First-principles data

When F_{O} in TiSnO4 (space group I41md) (8b site (0, 0.2, 0.24), under growth conditions most favorable to the defect) is calculated with r2SCAN with HSE06 band edges (remark: further charges may be stable), the formation energy ΔE_f with the Fermi level at the center of the bandgap is -1.00 eV.
When S vacancy in Ag2In2Se3S (space group C2) (in the growth that favours it most) is calculated with r2SCAN+rVV10 with HSE06 band edges, the formation energy ΔE_f with the Fermi level at the center of the bandgap is 1.49 eV.
When O_{i} in YCo3O6 (space group C2/m) (μ_i fixed by the host's decomposition phases) is calculated with r2SCAN with HSE06 band edges (remark: further charges may be stable), the formation energy ΔE_f with the Fermi level at the center of the bandgap is 2.40 eV.
We ran r2SCAN with HSE06 band edges on Li_{i} in tetragonal germanium(IV) oxide (growth conditions most conducive to defect formation) and found that its formation energy ΔE_f with the Fermi level at the center of the bandgap is 0.58 eV.